Cd-doped SiGe (F-43m, 3.7×10²⁰ cm⁻³, 1.56% of Ge sites substituted), neutral dopants arranged periodically in an ordered alloy, fixed undoped r2SCAN cell, without spin-orbit interaction
functional: LAK on r2SCAN geometries
remark: not checked against measurements
theoretical band gap of the undoped host: 1.111 eV

amorphous In-La oxide (In:La = 5:1)
functional: DD-PBE0
remark: a learned potential made the glass; not checked against measurements; larger cells give narrower gaps
theoretical gap with tail states: 3.13 eV

solid Cu(C5H2F7N2)2 (C5H2F7N2 has SMILES N=C(C(F)=C([NH-])C(F)(F)F)C(F)(F)F), P21/c molecular crystal with 4 formula units in the primitive unit cell
functional: r2SCAN+rVV10//rev-vdW-DF2
remark: the same calculation in rev-vdW-DF2 missed its lab check on differences between like compounds
sublimation enthalpy at 298 K: 141.7 kJ/mol

(V_O + H) near the interface of amorphous SiO$_{2}$ with overlying monoclinic HfO$_{2}$(001), within non-crystalline SiO$_{2}$, 0.6 Å from interface no. 1
functional: HISS
remark: one site in one model; a metastable level in HSE06; the passivant doesn't stay bonded at the defect; a nearby site is lower; a lower state of another sort isn't counted; includes a wider rearrangement of the stack; the same calculation in HSE06 missed its lab check
transition level above valence band of monoclinic HfO2 (+3/+2): 4.82 eV

freestanding (001)-oriented tetragonal Hf$_{0.5}$Zr$_{0.5}$O$_{2}$ (P42/nmc) thin film with a thickness of 2 cation layers, orientation given in the axes of a 3.6 × 3.6 × 5.2 Å cell, Hf planes alternating with Zr planes, 2 H$_{2}$O per surface, in-plane cell area 26 Å²
functional: r2SCAN+rVV10
remark: not checked against measurements; it may have no barrier to the lower form; only metastable
polar displacement of the cations relative to the anions in the film's middle (in-plane magnitude): 0.046 Å
polar displacement of the cations relative to the anions in the film's middle (out-of-plane magnitude): 0.009 Å

CHOH on MeCp-covered Rh(111) (MeCp coverage 1.9 nm⁻²), supercell area of 1.57 nm²
functional: RPBE//rev-vdW-DF2
remark: the same calculation in rev-vdW-DF2 missed its lab check on clean surfaces
formation energy (against CH4(g), H2O(g) and H2(g)): 2.07 eV

(Zn, Nb) co-doped BaTiO$_{3}$ perovskite (1 Zn and 2 Nb on Ti sites per 8 f.u.), lowest-energy configuration found, relaxed at zero stress, space group Cm, pseudocubic axes a ≤ b ≤ c, single domain, clamped, 0 K
functional: LDA
remark: the same calculation in r2SCAN+rVV10 missed its lab check; the cell is polar, so this may be a frozen ferroelectric's response
lowest principal static permittivity: 70.4
middle principal static permittivity: 97.9
highest principal static permittivity: 102

bare RuAl(110), ordered monolayer of the carboxylic acid C5H10O2 (R-COOH → RCOO* + ½ H2, R = butyl), 5.32 molecules per nm², 2 per cell
functional: optB88-vdW on rev-vdW-DF2 geometries
remark: not checked against measurements; r2SCAN+rVV10's magnetism here may be an artefact; noisy by about 0.05 eV
work function of the uncoated surface: 4.91 eV